Simulation summary

Compound & Functional & Remark & Result \\
\hline
amorphous Ti38Nb29Si17Al16 oxide & r2SCAN+rVV10 & a learned potential made the glass & harmonic specific heat at 500 K 0.749 J/g·K; harmonic specific heat at 600 K 0.783 J/g·K \\
amorphous Sb$_{18}$Te$_{31}$Se$_{51}$ & r2SCAN+rVV10 & a learned potential made the glass; its conductivities tend to be high & 300 K min. thermal conductivity (Cahill-Pohl) 0.24 W/(m·K); Cahill minimum lattice thermal conductivity κ$_{min}$ at high temperature 0.25 W/(m·K); longitudinal wave velocity 2.19 km s⁻¹; S-wave velocity 1.15 km s⁻¹ \\